[PBE] Sc2GaAlO6 (space group R3) (remark: doubtful): hole mass (harmonic mean over directions) = 1.327 m_e
[PBE] Ti2SiGeN4O2 (space group P1), biaxially strained by +1% in the (001) plane: hole mass (harmonic mean over directions) = 1.757 m_e